r2SCAN+rVV10 run on K3TlBi2S6 [No. 12] finished: computed direct band gap with SOC = 1.57 eV
DFT (r2SCAN) run on KIrBeH6 [No. 149] finished: computed direct band gap with SOC = 2.85 eV
r2SCAN+rVV10 run on Tl3Pb2TaS6 [C2/m] finished: computed direct band gap with SOC = 1.08 eV
DFT (r2SCAN) run on Cs3Au2Br [No. 71] finished: computed direct band gap with SOC = 2.99 eV